DFT results

compound, symmetry, system, method, remark, net μ_spin per cell [μB], largest on-site spin moment [μB]
Al7P6As, #160, "point defect V_{P}× (site 5 of 6), 56-atom cell", LAK, "doubtful: the moment doesn't fit the electron count, so bands are partly filled on this k-mesh", 0.779, 0.064
CaOF, #12, "point defect Cl_{O}, 1 in 8", r2SCAN+D4, -, 1, 0.752